DFT results

RPBE//rev-vdW-DF2 predicts that the reaction RuCp2(g) + 17/7 Al(CH3)3(g) → RuAl(s) + 10/7 Al(CH3)2Cp(g) + CpH(g) + 1/2 H2(g) + 16/7 CH4(g) (remark: this method missed its lab check, putting depositions too far uphill) has a ΔE_elec of reaction of -1.69 eV, a reaction free energy ΔG(T = 200 °C, p_i = 1 bar for each gas) of -2.47 eV, a reaction free energy ΔG(T = 300 °C, p_i = 1 bar for each gas) of -2.63 eV and a reaction free energy ΔG(T = 400 °C, p_i = 1 bar for each gas) of -2.78 eV.